Computed values

DFT-r2SCAN run on orthorhombic Ti₄GaN₂ (space group Cmcm, no. 63), (023)-oriented surface finished: surface energy = 2.1 J/m²
DFT-HSE06 run on NbAsO5 (space group P-1) finished: volume = 11 Å³ per atom
DFT-r2SCAN run on cubic ordered Hf₀.₅Ti₀.₅Os (space group Fm3̄m, no. 225) finished: shear modulus = 129 GPa, Young's modulus = 330 GPa
DFT-PBEsol run on Ru3OsSi4 (space group Im-3m) finished: density = 10.14 g/cm³, energy above competing phases = 3 meV/atom, states at Fermi level = 0.13 per eV per atom